Formula; Case; Theory; Length of the 5th to 6th shortest Ni···Si contacts among Si atoms neighboring Ni or its site before relaxation [angstrom]; Radial force constant for the 5th to 6th shortest Ni–Si contacts (counting Si atoms neighbouring Ni or its unrelaxed site) [eV/Å²]
3C-SiC; nickel interstitial (Niᵢ), charge state +1, 1 unpaired electron; HSE06; 2.36; 4.2